DFT results

Pb2ZnSn3S6 (C2/m) by DFT-PBEsol -> average nearest-neighbor distance at the 6-coordinate Zn site 2.658 Å
MgSn2ZnTe4 (P2/m) by DFT-r2SCAN -> average nearest-neighbor distance at the 6-coordinate Zn site 2.944 Å
Cd3Zn3S4Se2 (C2/m) by DFT-HSE06 -> average nearest-neighbor distance at the 6-coordinate Zn site 2.661 Å
Sn3Zn4SeTe6 (C2/m) by DFT-r2SCAN -> average nearest-neighbor distance at the 6-coordinate Zn site 2.959 Å